Relaxed structures from a DFT study of perovskite BaZrO3 with 1 Zr vacancy and 2 O vacancies in 8 formula units; lowest arrangement found, stress-free

They can include metastable forms, forms that only their symmetry keeps from distorting, and reference structures, such as a clean host or a free molecule. Many lattices were held, and may come from another functional. Learned potentials proposed many of the starting structures, and made any amorphous part.

A crystal, started in the perovskite structure (8 Ba, 22 O and 7 Zr atoms), loosely relaxed in PBEsol with the lattice free:
37
Lattice="8.3054 0.0027 0.0305 0.0028 8.4275 0.0001 0.0305 0.0001 8.2943" pbc="T T T"
Ba 4.138 0.025 0.041
Ba 4.125 4.301 0.036
O 6.028 2.18 0.103
O 2.292 6.404 0.074
O 5.944 6.366 0.075
O 2.067 2.134 0.159
O 0.029 6.399 1.82
Zr 2.077 2.158 2.027
Zr 6.302 6.379 2.113
O 6.218 0.07 2.162
Zr 6.214 2.165 2.208
O 6.26 4.263 2.198
Zr 2.082 6.377 2.152
O 2.082 0.081 2.309
O 4.094 2.183 2.344
O 2.052 4.245 2.256
O 4.165 6.368 2.347
O 8.314 2.154 2.506
Ba 4.193 4.358 4.221
O 1.809 6.346 4.171
O 6.499 6.39 4.226
Ba 4.199 8.4 4.216
Ba 0.09 0.028 4.279
O 5.92 2.154 4.324
Ba 0.071 4.296 4.262
O 4.242 6.402 6.034
O 2.238 8.399 6.13
O 8.261 2.189 6.198
O 2.3 4.354 6.197
Zr 2.162 6.377 6.243
Zr 6.396 2.169 6.314
O 6.125 4.249 6.33
Zr 6.261 6.377 6.319
O 6.162 0.084 6.36
O 0.028 6.356 6.5
Ba 0.263 0.107 8.155
Ba 0.275 4.207 8.157

A crystal, started in the perovskite structure (Ba8Zr7O22), relaxed in PBEsol with the lattice free:
{"group": "Pm", "cell": {"a": 8.294, "b": 8.429, "c": 8.304, "beta": 90.4}, "sites": [["Ba", "2c", 0.498, 0.2465, 0.9894], ["Ba", "2c", 0.5175, 0.2567, 0.5209], ["Ba", "2c", 0.9857, 0.2468, 0.5], ["Ba", "2c", 0.9941, 0.2399, 0.9954], ["O", "1a", 0.2192, 0, 0.9925], ["O", "1a", 0.282, 0, 0.4946], ["O", "1a", 0.4927, 0, 0.7684], ["O", "1a", 0.4944, 0, 0.2071], ["O", "1a", 0.7168, 0, 0.4925], ["O", "1a", 0.7758, 0, 0.0001], ["O", "1a", 0.9941, 0, 0.273], ["O", "1a", 0.9986, 0, 0.7075], ["O", "1b", 0.2018, 0.5, 0.492], ["O", "1b", 0.2203, 0.5, 0.9841], ["O", "1b", 0.4823, 0.5, 0.7404], ["O", "1b", 0.4909, 0.5, 0.2182], ["O", "1b", 0.7575, 0.5, 0.4841], ["O", "1b", 0.982, 0.5, 0.2027], ["O", "2c", 0.2263, 0.2529, 0.74], ["O", "2c", 0.2406, 0.2512, 0.2426], ["O", "2c", 0.7384, 0.2529, 0.2291], ["O", "2c", 0.7583, 0.24, 0.7627], ["Zr", "1a", 0.2421, 0, 0.7417], ["Zr", "1a", 0.2488, 0, 0.2498], ["Zr", "1a", 0.7416, 0, 0.243], ["Zr", "1a", 0.749, 0, 0.7497], ["Zr", "1b", 0.2372, 0.5, 0.2394], ["Zr", "1b", 0.2571, 0.5, 0.7412], ["Zr", "1b", 0.7423, 0.5, 0.2595]]}

A crystal, started in the perovskite structure (Ba8Zr7O22), relaxed in r2SCAN+rVV10 with the lattice free:
{"group": "Pm", "cell": {"a": 8.337, "b": 8.442, "c": 8.343, "beta": 90.45}, "sites": [["Ba", "2c", 0.499, 0.2463, 0.988], ["Ba", "2c", 0.5146, 0.2566, 0.5168], ["Ba", "2c", 0.9858, 0.2466, 0.5], ["Ba", "2c", 0.9936, 0.2394, 0.9944], ["O", "1a", 0.2273, 0, 0.9928], ["O", "1a", 0.2701, 0, 0.4946], ["O", "1a", 0.4923, 0, 0.7601], ["O", "1a", 0.4944, 0, 0.2193], ["O", "1a", 0.7242, 0, 0.492], ["O", "1a", 0.7636, 0, 0.9993], ["O", "1a", 0.9938, 0, 0.2642], ["O", "1a", 0.9985, 0, 0.7181], ["O", "1b", 0.2083, 0.5, 0.4923], ["O", "1b", 0.2185, 0.5, 0.9845], ["O", "1b", 0.4823, 0.5, 0.745], ["O", "1b", 0.4916, 0.5, 0.2189], ["O", "1b", 0.7555, 0.5, 0.4834], ["O", "1b", 0.9831, 0.5, 0.2074], ["O", "2c", 0.2271, 0.2531, 0.7406], ["O", "2c", 0.2419, 0.2515, 0.2433], ["O", "2c", 0.7395, 0.2531, 0.2289], ["O", "2c", 0.7593, 0.2401, 0.7616], ["Zr", "1a", 0.2421, 0, 0.7418], ["Zr", "1a", 0.2485, 0, 0.249], ["Zr", "1a", 0.7417, 0, 0.2427], ["Zr", "1a", 0.7481, 0, 0.7484], ["Zr", "1b", 0.2378, 0.5, 0.2392], ["Zr", "1b", 0.2582, 0.5, 0.7421], ["Zr", "1b", 0.7427, 0.5, 0.2598]]}

A crystal, started in the perovskite structure (Ba8Zr7O22), relaxed in LDA with the lattice free:
{"group": "Pm", "cell": {"a": 8.219, "b": 8.366, "c": 8.228, "beta": 90.37}, "sites": [["Ba", "2c", 0.498, 0.2479, 0.9884], ["Ba", "2c", 0.5165, 0.257, 0.5199], ["Ba", "2c", 0.9841, 0.2479, 0.5002], ["Ba", "2c", 0.9942, 0.2407, 0.9953], ["O", "1a", 0.2161, 0, 0.9929], ["O", "1a", 0.2886, 0, 0.4951], ["O", "1a", 0.493, 0, 0.7722], ["O", "1a", 0.4947, 0, 0.2022], ["O", "1a", 0.7137, 0, 0.4927], ["O", "1a", 0.7809, 0, 0.9999], ["O", "1a", 0.9944, 0, 0.2769], ["O", "1a", 0.9983, 0, 0.7033], ["O", "1b", 0.1991, 0.5, 0.4926], ["O", "1b", 0.2216, 0.5, 0.9848], ["O", "1b", 0.4829, 0.5, 0.7391], ["O", "1b", 0.491, 0.5, 0.2189], ["O", "1b", 0.758, 0.5, 0.485], ["O", "1b", 0.9823, 0.5, 0.2015], ["O", "2c", 0.2258, 0.2528, 0.7402], ["O", "2c", 0.2411, 0.2512, 0.244], ["O", "2c", 0.7384, 0.2528, 0.2288], ["O", "2c", 0.7579, 0.2408, 0.7631], ["Zr", "1a", 0.2422, 0, 0.7416], ["Zr", "1a", 0.249, 0, 0.2501], ["Zr", "1a", 0.7416, 0, 0.2429], ["Zr", "1a", 0.7489, 0, 0.7497], ["Zr", "1b", 0.2372, 0.5, 0.2403], ["Zr", "1b", 0.2563, 0.5, 0.741], ["Zr", "1b", 0.7422, 0.5, 0.2591]]}
